| compound | symmetry | case | functional | distance between tellurium and its closest atom in the bulk, charge +2 [Å] | Löwdin partial charge of Te in the bulk for the +2 charge state [e] |
|---|---|---|---|---|---|
| silicon | Fd-3m, No. 227 | Te_Si at the perfect screw dislocation, Burgers vector 1/2⟨110⟩, line along ⟨110⟩, core structure: glide set, reconstructed with a double period, one defect per 15.4 Å of line | DFT (r2SCAN) | 2.63 | 0.43 |